Calculated properties

monoclinic C10H8CdCl4N2 (space group P21/c) / r2SCAN+rVV10 / mean atomic volume 12.4 A^3/atom
trigonal AlCTaTi (space group P-3m1) / DFT-r2SCAN / shortest Ti–C distance 2.11 Å / shortest Ta–C distance 2.17 Å / shortest Ta–Al distance 2.86 Å
tetragonal CoHfMnTi (space group P4mm) / DFT-r2SCAN / number of 5d electrons per hafnium atom in filled states 3.2 / normalized first moment of the occupied Hf 5d projected density of states about EF -2.37 eV / number of 3d electrons per titanium atom in filled states 2.9 / normalized first moment of the occupied Ti 3d projected density of states about EF -1.87 eV / number of 3d electrons per manganese atom in filled states 6.0 / normalized first moment of the occupied Mn 3d projected density of states about EF -1.26 eV
hexagonal AgBaBi (space group P-6m2) / r2SCAN+rVV10 / zz component of the Ba electric-field-gradient tensor in its principal axis system -3.20 ×10²¹ V/m² / asymmetry parameter η of the Ba EFG tensor 0.00 / magnitude of the Ba quadrupole coupling constant 18.3 MHz / highest NQR transition frequency for Ba 9.13 MHz / zz component of the Ag electric-field-gradient tensor in its principal axis system 16.8 ×10²¹ V/m² / asymmetry parameter η of the Ag EFG tensor 0.00
orthorhombic Pd11V (space group Cmmm) / DFT-r2SCAN / elastic constant C11 220 GPa / elastic constant C12 162 GPa / elastic constant C13 160 GPa / elastic constant C22 226 GPa / elastic constant C23 162 GPa / elastic constant C33 228 GPa
Ba2AlTe3O12 (space group R-3m) / DFT-r2SCAN / real dielectric function ε1(633 nm) 2.7 / imaginary part of the dielectric function at 633 nm 0.12
Ta3Nb4Co6 (space group R-3m) / DFT-r2SCAN / nearest-neighbour spacing d(Co–Co) 2.42 Å / shortest Ta–Co distance 2.54 Å / nearest-neighbour spacing d(Ta–Ta) 2.66 Å / shortest Nb–Co distance 2.72 Å / shortest Ta–Nb distance 2.74 Å
C8H7ClO2S (space group P21/c) / r2SCAN+rVV10 / E_form -0.26 eV per atom